1. Y2Pt4InGa3 (P-4m2), neutral In-on-Pt antisite (site 2 of 3), 30-atom cell, from the pure elements: r2SCAN+SOC (remark: doubtful: it includes the strain energy of another functional's geometry) E_form 1.69 eV
2. TiCu₃Al₂ (P6₃/mmc, no. 194), neutral Al monovacancy, 48-atom host supercell, chemical potentials taken from the elemental phases: HSE06 (remark: doubtful: it includes the strain energy of another functional's geometry) E_form 1.53 eV